DFT results

1. Zn5Au5Ba2 [Amm2]: r2SCAN meta-GGA N(EF) including spin-orbit coupling 0.40 per eV per atom